Within HSE06, Mg3Zn5S5Te3 (No. 156) is found to have a calculated maximum bandgap in the neighbourhood of the Fermi energy of 1.345 eV and a calculated energy gap between occupied and unoccupied states of 1.345 eV.

Within r2SCAN, the (11-20) surface of Pd2Te3 (R-3m) (8.1 Å film) is found to have a WF of 4.70 eV.